compound & symmetry & case & theory & remark & defect formation energy [eV] \\
\hline
HfTa5W6 & C2/m & neutral N interstitial, 24-atom cell, from the pure elements & MS-PBEl & doubtful: it includes the strain energy of another functional's geometry & -1.69 \\
tetragonal Sc$_{4}$TiAl$_{3}$ & P4/mmm & neutral titanium-on-aluminum antisite defect (site 1 of 3), 32-atom cell, from the pure elements & HSE06 & doubtful: it includes the strain energy of another functional's geometry & 1.88 \\